orthorhombic Bi2Pd5Sr (Immm), (001) surface, thickness t = 11.5 Å by r2SCAN+SOC (remark: doubtful: it includes the strain energy of another functional's geometry) → surface energy per unit area 0.87 J m-2
tetragonal Pt4Mo (I4/m), (100) surface, thickness t = 9.3 Å by PET-OMat-S (machine-learned potential) → surface energy per unit area 2.40 J m-2
tetragonal PtRh8 (I4/mmm), (110) surface, thickness t = 11.4 Å by TM (remark: doubtful: it includes the strain energy of another functional's geometry) → surface energy per unit area 3.05 J m-2
Sc2CuS (Cmcm), (001) surface, 11.2 Å film by optB88-vdW (remark: doubtful: it includes the strain energy of another functional's geometry) → surface energy per unit area 1.51 J m-2
orthorhombic Pt2YCa (Amm2), (110) surface, thickness t = 10.0 Å by DFT-PBEsol → surface energy per unit area 1.00 J m-2
CoNi (R-3m), (10-11) surface, 8.5 Å film by DFT-PBEsol → surface energy per unit area 2.71 J m-2
monoclinic AgScSrTe3 (P2_1/m), (010) surface, thickness t = 8.5 Å by HISS+SOC (remark: doubtful: it includes the strain energy of another functional's geometry) → surface energy per unit area 0.51 J m-2
tetragonal ZnAgAsO4 (I-4), (100) surface, thickness t = 5.0 Å by DFT-PBEsol → surface energy per unit area 0.43 J m-2
monoclinic GaNa5Ge2 (P2_1/m), (100) surface, thickness t = 11.1 Å by DFT-HSE06 (remark: doubtful: it includes the strain energy of another functional's geometry) → surface energy per unit area 0.35 J m-2
tetragonal PdRb2H4 (P4_2/mnm), (100) surface, thickness t = 14.5 Å by WC (remark: doubtful: it includes the strain energy of another functional's geometry) → surface energy per unit area 0.18 J m-2
monoclinic PtRuTa2 (C2/m), (001) surface, thickness t = 14.5 Å by PET-OMat-S (machine-learned potential) → surface energy per unit area 2.14 J m-2
tetragonal Al4V5 (I4/mmm), (110) surface, thickness t = 18.4 Å by HISS (remark: doubtful: it includes the strain energy of another functional's geometry) → surface energy per unit area 2.07 J m-2